{"compound": "2H-phase MoS2 (P63/mmc) with 1.56% Br-for-S substitution (dopant concentration 5.8×10²⁰ cm⁻³)", "system": "bulk van der Waals crystal, ordered neutral dopants, lattice fixed at undoped-host r2SCAN+rVV10 values, m (Cs) site, without spin-orbit coupling", "method": "TASK on r²SCAN+rVV10 geometries", "remark": "not checked against measurements; another form is close in energy, and other methods may prefer it", "Br share of the CB edge [%]": 1.3, "minority-minus-majority spin splitting of the conduction band minimum (CBM) [eV]": -0.023}